Calculated properties

Compound, Space group, System, experimental value, Method, Calculated band gap [eV]
SnGe2SiO8, P-1, "+2% biaxial strain in the (001) plane, other dimensions held", -, DFT-PBEsol, 1.37
TiGeO4, "Pnc2, #30", cell parameters taken from SnGeO4, -, DFT (LDA), 1.92
CoCu, "Cmmm, #65", -, -, r2SCAN+rVV10, 0.00
CdI2-type silicon(IV) sulfide, -, -, -, HSEsol, 2.13
smithsonite (zinc(II) carbonate), -, -, -, GW (G0W0@PBE), 6.18
Hf2Ti3B2C3, "Cm, #8", -1% (010) biaxial strain, -, DFT-PBE, 0.00
Mg6ZnO7, C2/m, +1% biaxial strain in the (100) plane, -, DFT-PBEsol, 3.56
ordered Hf0.5Zr0.5O2, "Cmmm, #65", at 8 GPa, -, GW (G0W0@LDA), 5.59
SrIn2As2, "P63/mmc, #194", uniaxial strain ∥ [11-20]: -1.2%, -, DFT-HSE06, 0.29
HgSiNAs, "P3m1, #156", -, -, r2SCAN+rVV10, 0.00
MnHg2Sn2, "Fmmm, #69", -, -, DFT-PBE, 0.00
CuSbTe2 (copper antimony ditelluride), "R3m, #160", -, -, LAK, 0.00
Ti2CN, "P4/mmm, #123", at 8 GPa, -, LAK, 0.00
ordered In0.25Al0.75N, "P3m1, #156", -, -, DFT-HSE06, 2.47
GaF3, R-3c, -, band gap = 9.8 eV, GW (G0W0@PBE), 8.47
Ruddlesden-Popper Sr2ZrO4, I4/mmm, -, -, DFT-HSE06, 4.73
cubic caesium silver bismuth chloride, -, -, band gap = 2.77 eV (double perovskite), optB88-vdW, 1.72
Si (elemental silicon), "I-43m, #217", at 1 GPa, Si (phase not stated) at ambient pressure: band gap = 1.12 eV (near room temperature), DFT-PBEsol, 1.26
InGaPSb, "P3m1, #156", -, -, DFT-HSE06, 0.00
B2 W0.5Mo0.5, "Pm-3m, #221", P4/mmm before relaxation, -, AM05, 0.00
PbSO3, P21/m, +2.25% biaxial strain in the (010) plane, -, LAK, 3.91
Hf2ZrS6, "C2/m, #12", -4.5% (001) biaxial strain, -, optB88-vdW, 0.42
ordered WS1.5Se0.5, "Pmm2, #25", uniaxial strain ∥ [001]: -1%, -, optB86b-vdW, 0.85
ordered Zn0.5Hg0.5Te, "P-4m2, #115", +0.5% (001) biaxial strain, -, rSCAN, 0.53
Co5PdNi, "Cm, #8", -, -, BLYP, 0.00
CuSe (cupric selenide), "Fm-3m, #225", -, -, r2SCAN+rVV10, 0.00
Cs2SrV4O12, "P4/mmm, #123", -, -, AM05, 2.61
Zr2SbAs3S12, "Pm, #6", -, -, DFT-r2SCAN, 1.20
Cs2SBr3I3, "R3m, #160", -, -, DFT-PBEsol, 0.79
19H-carborundum, "P3m1, #156", -, "SiC (α, P63mc): band gap = 3.1 eV (0 K)", DFT-r2SCAN, 2.34
InAlN2, P3m1, "+1.5% uniaxial strain along [0001], other dimensions held", "Al0.5In0.5N (alloy, wurtzite, P63mc): optical gap = 2.56 eV (film, sputtered on sapphire, degenerate n-type 10^20-10^21 cm-3, Burstein-Moss shifted)", AM05, 0.48
Au2CuGe3, P-3m1, -, -, DFT-PBEsol, 0.00